First-principles data

Crystal; Space group; Case; Functional; Ionization potential (IP) [eV]; measured
CaClF; No. 194; (11-20) slab, 7.9 Å slab; PBE; 7.05; -
rutile HfO2; P42/mnm; (001) surface, 4.8 Å film; PBEsol; 4.76; -
zinc-blende GaN; F-43m; (110) surface, 6.4 Å film; PBEsol; 5.86; "GaN (P63mc): ionisation energy = 7.5 eV (p-type; sum of electron affinity and band gap)"
Ag3KSe2; No. 12; (110) slab, 8.5 Å slab; SCAN; 5.20; -
LiO4Br; -; sheet; PBE; 8.25; -
Hf2S4Se2Zr; No. 12; ultrathin sheet, 2L; r2SCAN; 6.29; -
thallium(I) oxide (Tl2O); -; N substitutional on O (NO) in a sheet, substituted fraction x = 1/12; r2SCANh+D4; 5.06; -
In2SSi; No. 160; (11-20) slab, 8.5 Å slab; r2SCAN+rVV10; 5.05; -